Calculated properties

With r²SCAN, we obtain for a neutral N vacancy in Ta2BN (space group Cmcm) a change in total cell magnetization due to one vacancy of 0.00 μB.
With r2SCAN+rVV10, we obtain for the neutral Te vacancy in BiAsTe₃ (space group P2₁/m) a change in total cell magnetization due to one vacancy of 0.00 μB.